DFT results

r2SCAN run on Na4AuI2Cl (No. 10) finished: avg. distance from I to its 6 NNs = 3.169 angstrom